First-principles data

According to r²SCAN+rVV10, the reaction MoF6 → MoF4* + F* + F* at a full inhibitor layer of ethanol (bound by EtOH → C2H5O* + ½ H2; 5.9 per nm²), less one molecule per cell, on clean Mo(110) (slab cell with a surface area of 1.54 nm²) (remark: the inhibitors move aside, over an unknown barrier; the reference layer relaxed to a lower form) has a Bader charge of the reacting F atom at the transition state of -0.72 e.